First-principles data

Crystal, Space group, Case, Method, Remark, Result
dissociation of adsorbed NH2NH into adsorbed NH2N and H on Rh(211), -, -, rev-vdW-DF2, -, N-H separation at the saddle point for the dissociating bond 1.42 Å; magnitude of the TS imaginary frequency with the slab atoms held fixed 1277 cm⁻¹; net charge on the adsorbate at the saddle point (Bader partitioning) -0.24 e; zero-point energy contribution to the forward activation barrier -0.28 eV
amorphous HfO2 on single-layer MoS2, -, O atom (bonded to 1 H at 1.01 Å and 3 Hf at 2.23 to 2.28 Å; bonded to the added H; 3.7 Å into the amorphous HfO2 from the interface) at interstitial H (charge +1; 3.7 Å into the amorphous HfO2 from the interface) in a stack, r²SCAN ΔSCF on HSE06+D3(BJ) geometries, atoms' shifts narrowly missed their lab check; one small model of the interface, "ΔBE (O 1s, same atom, with defect minus without) 1.76 eV"
InH(OH) → InH + OH (gas phase), -, -, r²SCAN-D4//ωB97X-D3(BJ), not checked against measurements, ΔE_diss(0 K) 2.57 eV
SiO2/Si(001) (model 2), -, "regular Si-Si bond with added 2 F (charge 0; 1.1 Å into the Si from the interface; nearest its centre are Si at 1.3 Å, O at 1.5 Å and F at 1.5 Å) in a stack", PBEsol on HSE06 geometries, atoms' shifts narrowly missed their lab check; one small model of the interface, change in initial-state Si 2p binding energy caused by the defect at one atom 5.9 Å from its centre -0.01 eV; change in initial-state Si 2p binding energy caused by the defect at one atom 6.0 Å from its centre -0.04 eV
"freestanding HfO2 membrane with (110) faces and 3 cation layers, derived from the centrosymmetric Pbcn polymorph", -, "indices based on a 4.9 × 5.7 × 5.2 Å unit cell, bare surfaces", one-shot HSE06 on r²SCAN+rVV10 orbitals and geometries, this method missed its lab check; the k-mesh can miss a band edge, ionisation energy from the bulk band edge (mean of both faces) 7.83 eV
isolated neutral Y–La atom pair, -, "for the lowest state found, signed by the polarity of the lanthanum end", scalar-relativistic r²SCAN, -, dipole moment at a separation of 2.4 Å 1.76 D
Cu_6 on one layer of hexagonal BN (h-BN), -, most stable three-dimensional or standing geometry, r²SCAN+rVV10, -, "minimum Cu–Cu distance within the cluster 2.29 Å; nearest-neighbour distance to surface N 2.03 Å; net Bader charge of the cluster 0.04 e; Hirshfeld-partitioned net spin moment on the supported cluster 0.0 Bohr magnetons; metal–support adhesion energy of the whole cluster, with the free cluster held in its adsorbed shape (positive if bound) 1.44 eV"
low quartz (SiO2), -, "phosphorus substituting for oxygen (P_O), charge 0, spin 1/2, about C1 symmetry, nucleus: P with 2 Si at 2.16 to 2.17 Å, part of the defect and with the most spin", DD-PBE0 on HSE06 geometries, -, ∫(ρ↑ − ρ↓) dV over the atom's Voronoi cell 0.804 electrons
amorphous InGaZnO4 with 6.9 OH per nm², -, "Al atom (bonded to 3 C, and to O of the surface) of intact adsorbed AlMe3, coverage 0.86 per nm²", r²SCAN on r²SCAN+rVV10 geometries, "one small patch, and a learned potential made the glass; the surface is metastable, as it has a lower form; at best metastable, as a reacted form is lower", "Al Bader charge (ground state) 2.32 e; Al Bader charge (core-hole state, incl. hole charge) 2.44 e; number of electrons gained by the adsorbate on core-hole formation from Bader analysis, which overestimates the charge transfer 0.15"
Si(100)-(2×1) passivated with one Cl per dimer atom (two per dimer), -, "etch step (*Ge)2SiCl2 → the surface without it + SiCl2(g) (SiCl2 leaving; once the site has reacted with 1 Cl2; Ge in place of two of the site's Si neighbours), 1.18 nm² supercell", transition-state theory on r²SCAN+rVV10, this method missed its lab check on barriers; a lower path may exist; includes the strain of a crowded layer, decimal logarithm of the rate constant for surmounting the barrier (s⁻¹) at T = 25 °C -4.7; decimal logarithm of the rate constant for surmounting the barrier (s⁻¹) at T = 250 °C 3.4; decimal logarithm of the rate constant for surmounting the barrier (s⁻¹) at T = 600 °C 7.8
reaction Al(CH3CH(CH3)O)(N(CH3)2)2* → Al(CH3CH(CH3)O)(N(CH3)2)* + N(CH3)2* on Al-terminated Al3Ti(110), -, -, rev-vdW-DF2, -, Al-N separation at the saddle point for the dissociating bond 3.02 Å; magnitude of the TS imaginary frequency with the slab atoms held fixed 111 cm⁻¹; net charge on the adsorbate at the saddle point (Bader partitioning) -1.59 e; zero-point energy contribution to the forward activation barrier -0.06 eV
the gas-phase protolysis IrCl(CO)3 + N2H4 → Ir(NH2NH)(CO)3 + HCl, -, -, ωB97X-D3(BJ), -, entropy change of the reaction at 298 K and 1 bar -14.2 J/(mol K); ZPE contribution to the enthalpy of reaction -11.8 kJ/mol
regular Ga-O bond near the a-Al2O3/a-InGa3Zn2O8 interface, -, "0.9 Å into the amorphous InGa3Zn2O8 from interface 2, total charge 0, reaction: Ga-O + H2O → Ga-OH + H-O", r²SCAN, one path at one site in one model; not checked against measurements, reverse energy barrier 0.81 eV
surface reaction Co(CO)2(NO)_ads → Co(CO)2_ads + NO_ads at the Co/Si-terminated (110) surface of CoSi2, -, -, rev-vdW-DF2, this method missed its lab check, forward activation barrier from the adsorbed reactant 0.49 eV
polar o-Hf0.5Zr0.5O2 co-doped on the cation sublattice with Y (6.25%) and Ta (6.25%), -, "(001) film, -2% biaxial strain, one Hf14Zr14Y2Ta2O64 SQS", r²SCAN+rVV10, -, "cell volume normalized per cation site 32.77 Å3; mean polar displacement of the anions from their fluorite sites 0.299 Å; average in-plane stress (positive = tensile, negative = compressive) -9.9 GPa"
ZrVP, Pnma, "r2SCAN-relaxed structure, b < a < c", HSE, -, ⟨vF⟩ 4.33 ×10⁵ m/s
"the aqueous cleavage of the Zn-O bond of Zn(OH)(H2O)2-OZn(OH)(H2O)2 (a cluster model of an oxide of In, Ga, Zn or Sn, such as IGZO or ITO) by HBr", -, "3 further explicit waters, etchant at 1 mol/L, its parts already together, a path on which the metal first binds the new group", r²SCAN-D4/SMD//B3LYP-D4, "this method missed its lab check; the change with temperature is unreliable; the metal has fewer neighbors than in many solids, so may react far more easily than its film; the metal may hold too few waters; ωB97M-V's barriers on metals are below measured ones; forms with a further bridge, which can be much lower, were left out", "log₁₀(k_TST/s⁻¹) per bond (80 °C, [preassociated etchant] = 1 M) 7.5"
dissociation of adsorbed SiOH into adsorbed OH and Si on Ru(10-15), -, -, r²SCAN+rVV10//rev-vdW-DF2, the same calculation in rev-vdW-DF2 missed its lab check, forward activation barrier from the adsorbed reactant 1.09 eV
P2* on Mo(321), -, -, rev-vdW-DF2, "this method missed its lab check; some starts fell apart, so it may be short-lived", ΔEf [PH3(g)/H2(g) reference] -3.82 eV
"initially bare InP(110), after adsorbing 4.1 HF per nm²", -, "reaction HF(g) → HF(surface, split or whole), 1.47 nm² cell", HSE06//r²SCAN+rVV10, "r2SCAN+rVV10 missed its lab check on metals; a rebuilt layer, which a real surface needn't reach", mean energy change of the reaction on going from zero to this coverage -0.90 eV; mean energy change of the reaction on going from 2.0 nm⁻² to this coverage -0.94 eV
clean TiN(100), -, "bis(ethylcyclopentadienyl)ruthenium adsorbed on a full inhibitor layer of ethanol (bound by EtOH → C2H5O* + ½ H2; 6.7 per nm²), less one molecule per cell,, surface cell area 1.78 nm²", transition-state theory on rev-vdW-DF2//r²SCAN+rVV10, not checked against measurements; its electronic state is in doubt; with estimated vibrations, "log10[k_des,mol (s⁻¹)] at 150 °C 12.1"
NiAl, Pm-3m, -, PBEsol on rescaled r²SCAN geometries, not checked against measurements, ballistic conductance per cross-sectional area of the bulk crystal for [111] transport at room temperature 1.08 ×10¹⁵ S/m²
wurtzite GaN, P6_3mc, "strontium substituting for gallium (Sr_Ga), M_tot = 2 μ_B at q = +1, M_tot = 1 μ_B at q = 0", DD-r²SCAN, -, ΔQ in the one-dimensional configuration coordinate diagram (+1/0) 2.30 amu^½ Å; maximum atomic displacement between charge states +1 and 0 0.15 Å
surface reaction H2O_ads → OH_ads + H_ads on C54-type TiSi2(131) terminated by both Si and Ti atoms (axis convention a < b < c), -, -, optB88-vdW//rev-vdW-DF2, the same calculation in rev-vdW-DF2 missed its lab check, forward activation barrier from the adsorbed reactant 0.47 eV; energy of the activated complex relative to the reactant in the gas phase -0.67 eV
"H2O adsorbed on diamond(111), with one H on each top C atom", -, "coverage 1.14 per nm², intact", RPA+rSE@PBEsol//r²SCAN+rVV10, not checked against measurements, adsorbate binding energy Eb (more negative = stronger binding) -0.11 eV
"ionizing electron–Ge(OH)4 collision in the gas phase that yields the Ge(OH)3 cation, a neutral OH fragment and 2 free electrons", -, -, B2GP-PLYP-D3(BJ)//ωB97X-D3(BJ), not checked against measurements, thermochemical threshold at 0 K 12.11 eV
gaseous TeO2Br2⁻, -, "doublet, anion of: dibromodioxotellurium", ωB97X-D3(BJ), -, zero-point energy 0.177 eV; smallest harmonic wavenumber 42 cm⁻¹; largest harmonic wavenumber 866 cm⁻¹
"hydroxylated rutile SnO2(110), with 4.7 terminal OH and 4.7 bridging OH per nm², after adsorbing 4.7 HCl per nm²", -, "reaction HCl(g) → HCl(surface, split or whole), 1.29 nm² cell", RPBE//r²SCAN+rVV10, not checked against measurements; sensitive to the slab's thickness, mean energy change of the reaction on going from zero to this coverage -0.60 eV; mean energy change of the reaction on going from 3.1 nm⁻² to this coverage -0.55 eV
gaseous ZnH(NEtMe), -, name: (ethylmethylamido)hydridozinc, ωB97M-V//ωB97X-D3(BJ), not checked against measurements; the ion is at best metastable, adiabatic electron affinity -0.31 eV; vertical detachment energy (VDE) of the anion 0.51 eV
tetragonal (P42/nmc) Hf0.5Zr0.5O2 with C on 6.25% of the cation sites, -, "stress-free, one quasi-random Hf15Zr15C2O64 cell", r²SCAN+rVV10, "not checked against measurements; the tetragonal cell is distorted, and is tetragonal only on average", BH 192 GPa; modulus of rigidity (Hill average) 65 GPa
wurtzite BeO, P6_3mc, "boron substituting for beryllium (B_Be), charge state -1, B relaxed off-center", GGA-PBEsol, -, minimum principal value of the onsite force-constant tensor Φii of the boron atom 22.4 eV/Å²; on-site IFC of B (intermediate axis) 26.0 eV/Å²; maximum principal value of the onsite force-constant tensor Φii of the boron atom 29.1 eV/Å²
rock-salt Al0.67Sc0.33N with 6.25% of the cations replaced by Be and 2.08% of the N atoms removed for charge neutrality, -, "fully relaxed Al29Sc16Be3N47 supercell, one special quasi-random structure", GGA-PBEsol, the same calculation in r2SCAN+rVV10 missed its lab check, energy above the wurtzite phase 38.0 meV per formula unit